DFT results

amorphous SiO2 surface bearing 4.1 OH groups per nm², MoO2Cl2 adsorbed on a full inhibitor layer of hexamethyldisilazane (bound by SiMe3(NHSiMe3) + H* → SiC3H9* + SiC3H11N; 2.8 per nm²), 1.45 nm² supercell, gas pressure 10 Pa by transition-state theory on ωB97M-V//r²SCAN+rVV10 (remark: not checked against measurements; one patch of a glass that a learned potential made; the slab has a lower form; with estimated vibrations) -> log10 of the equilibrium fractional coverage by the intact molecule at 400 °C, ignoring reactions -9.9